DFT results

compound  system  method  remark  result
single W adatom on one layer of pseudomorphic Rh on Ru(0001)  -  DFT-PBEsol  not checked against measurements; the added element's arrangement is assumed  hopping diffusion barrier in the easiest direction 0.570 eV
gaseous Ir(OH)  name: hydroxoiridium  r²SCAN-D4//ωB97X-D3(BJ)  not checked against measurements  adiabatic ionization energy 8.73 eV
loss of F⁺ from gas-phase SbF2Br⁺ leaving neutral SbFBr  -  ωB97M-V//ωB97X-D3(BJ)  not checked against measurements  dissociation energy at 0 K 11.57 eV
monoclinic HfO2(001) slab confined between the (001) faces of two Ti3AlC electrodes  C atom (bonded to 6 Ti at 2.02 to 2.16 Å; 4.0 Å from the defect's centre; 2.0 Å into the electrode from the electrode's outer plane) at O on C's site (2.1 Å into the electrode from the electrode's outer plane) in a stack  LAK ΔSCF on r²SCAN geometries  atoms' shifts narrowly missed their lab check; one small model of the interface; the stack's own moments are left out  core-level C 1s binding-energy shift (relative to the same atom without the defect) 0.04 eV
breaking of the silicon-silicon bond in SiH(OH)2-SiH3 (a molecular model of silicon) by the F⁻ ion in water  extra explicit waters: 3, etchant: 1 M, mechanism: associative  ωB97M-V/SMD//B3LYP-D4  this method missed its lab check; the change with temperature is unreliable  Gibbs energy barrier at 80 °C (largest rise from the reactants or any minimum reached first) 51.1 kJ/mol; log10 of the Eyring rate per bond in s⁻¹ (80 °C, 1 mol/L of etchant) 5.3
hydroxylated monoclinic ZrO2(-111) with 4.5 bridging OH nm⁻²  tetrakis(dimethylamido)hafnium adsorbed on a full inhibitor layer of bis(dimethylamino)dimethylsilane (bound by SiMe2(NMe2)2 + H* → SiC4H12N* + C2H7N; 2.3 per nm²), less one molecule per cell,, simulation cell cross-section 1.33 nm²  rev-vdW-DF2//r²SCAN+rVV10  not checked against measurements  molecular adsorption energy (negative if bound) -1.46 eV
excess Ru atom in non-crystalline La2Si2O7  charge state +4, E_F at midgap, averaged over the lowest-energy site of each cell  r²SCAN+rVV10 on r²SCAN geometries  not checked against measurements; a learned potential made the glass  solution energy (against bulk Ru) 4.75 eV; solution energy (against a free Ru atom) -1.92 eV
adsorbate-free cubic-phase TaN(100) with structural distortion  Cl atom (bonded to Ta of the surface; Cl-surface Ta 2.35 Å) of reacted Cl2 (split into 2 × Cl (on Ta)), adsorbed at a surface density of 0.65 × 10¹⁴ per cm²  r²SCAN ΔSCF on r²SCAN+rVV10 geometries  not checked against measurements; the thin slab distorts; the surface is metastable, as it has a lower form; the slab is probably too thin, so it may be 0.4 eV off; other products may be lower  core-level Cl 2p3/2 binding-energy shift (relative to Cl bonded to Cl in gaseous Cl2, after adding the adsorbate-free surface's work function) -5.55 eV; initial-state part of the Cl 2p3/2 shift (relative to Cl bonded to Cl in gaseous Cl2, after adding the adsorbate-free surface's work function) -2.64 eV; final-state (screening) part of the Cl 2p3/2 shift (relative to Cl bonded to Cl in gaseous Cl2, after adding the adsorbate-free surface's work function) -2.91 eV
splitting off of C from adsorbed CNH2, leaving adsorbed NH2, on Si-terminated tetragonal MoSi2(112)  -  harmonic transition-state theory on RPBE//rev-vdW-DF2  -  log10 of the forward rate constant in s⁻¹ (200 °C) 0.5; log10 of the forward rate constant in s⁻¹ (300 °C) 2.6; log10 of the forward rate constant in s⁻¹ (400 °C) 4.0
TiF2/Al3Ti(110) (Al-terminated)  -  rev-vdW-DF2  -  net Bader charge on the adsorbate -0.70 e; work function change on adsorption (one adsorbate per 1.4 nm²) -0.06 eV; highest harmonic wavenumber of the adsorbate 504 cm-1
Nb(110) with a terrace Cl density of 0.8 per nm²  etch step *NbCl + *Cl → NbCl2(g) (the Nb is an adatom, and takes Cl from the terrace), 1.23 nm^2 surface supercell  RPBE//r²SCAN+rVV10  not checked against measurements; the open-shell product is less sure  desorption energy of the gaseous product 3.88 eV
an extra C atom in amorphous Ta4N5  in one cell, at the highest saddle of the easiest endless path, with nearby atoms N 1.50, Ta 2.02, Ta 2.06, Ta 2.37 Å away  DFT (r2SCAN)  a learned potential made the glass; no mode is imaginary here, as the unstable one also moves the host  vibrational frequency of C in the fixed host (lowest of three modes) 298 cm⁻¹; vibrational frequency of C in the fixed host (middle of three modes) 584 cm⁻¹; vibrational frequency of C in the fixed host (highest of three modes) 928 cm⁻¹